Simulation summary

We ran RPBE on r²SCAN geometries on calcium diffusion by exchange with a vacancy in Ta2AlC (tantalum aluminum carbide) (P63/mmc, #194) (Ca substituting for Al together with an Al vacancy as the initial state, whose lowest-energy solute-vacancy complex places Ca on an Ta site) (remark: not checked against measurements; the host rearranges differently round the pair and the lone vacancy) and found that its impurity–vacancy binding energy (positive if attractive) is 0.08 eV. When Na migration by the vacancy mechanism in NbC (Fm-3m) (on Nb's site, paired with a vacancy of Nb) is calculated with r²SCAN (remark: not checked against measurements), the impurity–vacancy binding energy (positive if attractive) is -0.12 eV. When rhodium diffusion by exchange with a vacancy in TiSi2 (titanium silicide) (Cmcm, #63) (replacing titanium, paired with a titanium vacancy, with a < c < b) is calculated with r²SCAN (remark: not checked against measurements), the impurity–vacancy binding energy (positive if attractive) is 0.11 eV. When palladium diffusion by exchange with a vacancy in Mo-Al compound Mo3Al (Pm-3n, #223) (substitutional on the Mo site, paired with V_Mo) is calculated with optB86b-vdW on r²SCAN geometries (remark: not checked against measurements), the impurity–vacancy binding energy (positive if attractive) is 0.99 eV. When lithium diffusion by exchange with a vacancy in Sc-Al compound ScAl (Pm-3m, #221) (substitutional on the Al site, paired with V_Al) is calculated with r²SCAN (remark: not checked against measurements), the impurity–vacancy binding energy (positive if attractive) is -0.09 eV. We ran r²SCAN on osmium diffusion by exchange with a vacancy in MoP (molybdenum phosphide) (P-6m2, #187) (substitutional on the P site, paired with V_P) (remark: not checked against measurements; the host rearranges differently round the pair and the lone vacancy) and found that its impurity–vacancy binding energy (positive if attractive) is 0.93 eV. We ran PBEsol on r²SCAN geometries on germanium diffusion by exchange with a vacancy in HfC (hafnium carbide) (Fm-3m, #225) (substitutional on the Hf site, paired with V_Hf) (remark: not checked against measurements) and found that its impurity–vacancy binding energy (positive if attractive) is 2.71 eV. When Fe migration by the vacancy mechanism in VN (P-6m2) (on N's site, paired with a vacancy of N) is calculated with optB86b-vdW on r²SCAN geometries (remark: not checked against measurements), the impurity–vacancy binding energy (positive if attractive) is 1.48 eV. When Re migration by the vacancy mechanism in MoN (Pnma) (on Mo's site, paired with a vacancy of Mo, axes b < c < a) is calculated with PBEsol on r²SCAN geometries (remark: not checked against measurements; the perfect host can distort, which makes this less sure), the impurity–vacancy binding energy (positive if attractive) is 0.28 eV. We ran RPBE on r²SCAN geometries on manganese diffusion by exchange with a vacancy in Nb-Al compound NbAl3 (I4/mmm, #139) (substitutional on the Al site, paired with V_Al) (remark: not checked against measurements) and found that its impurity–vacancy binding energy (positive if attractive) is -0.08 eV. We ran PBEsol on r²SCAN geometries on Mo migration by the vacancy mechanism in TaB2 (P6/mmm) (on Ta's site, paired with a vacancy of Ta) (remark: not checked against measurements) and found that its impurity–vacancy binding energy (positive if attractive) is 0.07 eV. We ran PBEsol on r²SCAN geometries on La migration by the vacancy mechanism in IrSi (Pnma) (on Si's site, paired with a vacancy of Si, axes b < a < c) (remark: not checked against measurements; may not be converged with the cell's size; the host rearranges differently round the pair and the lone vacancy; in the lowest pair an atom of Ir has filled the Si vacancy and left its own site empty) and found that its impurity–vacancy binding energy (positive if attractive) is 2.60 eV. We ran RPBE on r²SCAN geometries on lanthanum diffusion by exchange with a vacancy in Ru-Al compound Ru2Al3 (I4/mmm, #139) (substitutional on the Ru site, paired with V_Ru) (remark: not checked against measurements) and found that its impurity–vacancy binding energy (positive if attractive) is 1.62 eV. We ran PBEsol on r²SCAN geometries on calcium diffusion by exchange with a vacancy in ZrSi2 (zirconium silicide) (Cmcm, #63) (replacing Si, paired with a vacancy on the Si sublattice, axis lengths c < a < b) (remark: not checked against measurements) and found that its impurity–vacancy binding energy (positive if attractive) is 1.03 eV. We ran optB86b-vdW on r²SCAN geometries on silicon diffusion by exchange with a vacancy in Pt-Al compound PtAl2 (Fm-3m, #225) (substitutional on the Al site, paired with V_Al) (remark: not checked against measurements) and found that its impurity–vacancy binding energy (positive if attractive) is 0.11 eV. When zinc diffusion by exchange with a vacancy in RhSi (rhodium silicide) (Pnma, #62) (replacing silicon, paired with a silicon vacancy, b the shortest and c the longest axis) is calculated with optB86b-vdW on r²SCAN geometries (remark: not checked against measurements), the impurity–vacancy binding energy (positive if attractive) is 0.12 eV. When tantalum diffusion by exchange with a vacancy in Ti2AlN (titanium aluminum nitride) (P63/mmc, #194) (substitutional on the Al site, paired with V_Al) is calculated with r²SCAN (remark: not checked against measurements), the impurity–vacancy binding energy (positive if attractive) is 0.03 eV. When tin diffusion by exchange with a vacancy in Ni-Al compound Ni2Al3 (P-3m1, #164) (Sn substituting for Ni together with an Ni vacancy as the initial state, whose lowest-energy solute-vacancy complex places Sn on an Al site) is calculated with RPBE on r²SCAN geometries (remark: not checked against measurements; the host rearranges differently round the pair and the lone vacancy), the impurity–vacancy binding energy (positive if attractive) is 1.19 eV.